formula; system; method; remark; In 3d5/2 binding energy (referenced to the vacuum level of the adsorbate-free surface, calibrated to one measured line) [eV]
bare (110) face of InP; "surface In atom (bonded to 3 P, and to C of the adsorbate; level with the adsorbate-free surface's top heavy atom) beside the adsorbed product of the step InMe3 → InMe2* + Me*, surface coverage 0.68 nm⁻²"; HSE06 ΔSCF on r2SCAN+rVV10 geometries; "its lab check passed, but had no case like this; its calibration, in a metal, may not carry over; the product may have lower forms"; 448.79